We ran DFT (LDA) on chalcopyrite LiGaTe2 (I-42d) and found that its formation energy is -0.6 eV per atom.

We ran DFT (r2SCAN) on tetragonal Nb$_{2}$W$_{2}$C$_{3}$ (I4/mmm) and found that its formation energy is -0.2 eV per atom.